Simulation summary

gas-phase abstraction SiH(N(CH3)2)3 + NH2 → SiH(N(CH2)(CH3))(N(CH3)2)2 + NH3 by ωB97X-D3(BJ) => distance between the C and H atoms of the reacting bond in the first reactant 1.10 angstrom, BO_Mayer(C–H) of the reacting bond in reactant 1 0.95, Hirshfeld (stockholder) charge on the carbon atom at the site of reaction in the first reactant -0.06 e